1. Pd2AgCu3 (P4/mmm): DFT (PBEsol) density of states within about 0.2 eV of the Fermi level 0.249 states/eV per atom, shear modulus (Hill average) 47.03 GPa, Young's modulus (Hill average) 129.0 GPa, elastic constant C11 181.1 GPa, elastic constant C12 163.4 GPa, elastic constant C13 155.4 GPa
2. FeNi2S4 (C2/m): optB86b-vdW density of states within about 0.2 eV of the Fermi level 0.722 states/eV per atom, spin polarisation near the Fermi level -19.45 %, largest spin moment on one atom 2.365 μB
3. Au2AgZn (Cmmm): HSE06 hybrid DFT density of states within about 0.2 eV of the Fermi level 0.203 states/eV per atom, mean Fermi velocity 12.61 10⁵ m/s
4. InSnSb (P3m1): HSE06 hybrid DFT density of states within about 0.2 eV of the Fermi level 0.336 states/eV per atom, mean Fermi velocity 9.821 10⁵ m/s, shear modulus (Hill average) 23.18 GPa, Young's modulus (Hill average) 57.40 GPa, elastic constant C11 71.19 GPa, elastic constant C12 12.01 GPa